- Bi30MoSbSe40S8 (P1): r2SCAN+rVV10 density 6.95 g/cm³, energy above competing phases 106 meV/atom, cohesive energy 3.07 eV/atom, states at Fermi level 0.03 per eV per atom
- In2PdPt (P-3m1): DFT (r2SCAN) density 10.86 g/cm³, energy above competing phases 38 meV/atom, cohesive energy 4.21 eV/atom, states at Fermi level 0.33 per eV per atom
- Cd3HgIn8Se16 (P-4): r2SCAN+rVV10 density 5.65 g/cm³, energy above competing phases 0 meV/atom, cohesive energy 3.15 eV/atom
- Mn3Pt5 (Cmmm): DFT (r2SCAN) density 15.94 g/cm³, energy above competing phases -4 meV/atom, cohesive energy 5.40 eV/atom, states at Fermi level 0.43 per eV per atom
- VMnAu2 (P4mm): DFT (r2SCAN) density 12.77 g/cm³, cohesive energy 3.89 eV/atom, states at Fermi level 0.53 per eV per atom
- Co2MnMo (Fm-3m): DFT (r2SCAN) density 8.81 g/cm³, energy above competing phases 47 meV/atom, cohesive energy 4.64 eV/atom, states at Fermi level 0.30 per eV per atom
- TeS2 (tellurium disulfide) (P-3m1): optB86b-vdW density 4.36 g/cm³, energy above competing phases 26 meV/atom
- α-Sn (Fd-3m): DFT (r2SCAN) density 5.57 g/cm³, states at Fermi level 0.016 per eV per atom [lab value: density = 5769 kg/m³, or 5.769 g/cm³ (α, 293 K)]
- Al3Bi2C5MgZr4 (P-6m2): DFT (r2SCAN) density 6.40 g/cm³, cohesive energy 5.75 eV/atom, states at Fermi level 0.218 per eV per atom
- IrMg5Pt5Zn (Imm2): DFT (r2SCAN) density 12.42 g/cm³, energy above competing phases 27 meV/atom, cohesive energy 4.57 eV/atom, states at Fermi level 0.27 per eV per atom
- Al5Ti3 (Pmmm): DFT (r2SCAN) density 3.66 g/cm³, energy above competing phases 14 meV/atom, cohesive energy 4.45 eV/atom, states at Fermi level 0.52 per eV per atom
- Ge5Sc6Se18 (P-3m1): r2SCAN+rVV10 density 4.77 g/cm³, energy above competing phases 113 meV/atom, cohesive energy 4.30 eV/atom, states at Fermi level 0.62 per eV per atom
- Al12Ru4Sc3 (P6_3/mmc): DFT (r2SCAN) density 4.74 g/cm³, energy above competing phases 13 meV/atom, cohesive energy 4.91 eV/atom, states at Fermi level 0.44 per eV per atom
- La4IrCu2Si3HCl (P3m1): DFT (r2SCAN) density 6.49 g/cm³, energy above competing phases 20 meV/atom, cohesive energy 5.03 eV/atom, states at Fermi level 0.38 per eV per atom
- TbCu2Si2 (I4/mmm): DFT (r2SCAN) density 7.29 g/cm³, states at Fermi level 0.234 per eV per atom
- Co3Ge3KLa (P4/nmm): r2SCAN+rVV10 density 5.58 g/cm³, energy above competing phases 73 meV/atom, cohesive energy 4.38 eV/atom, states at Fermi level 0.52 per eV per atom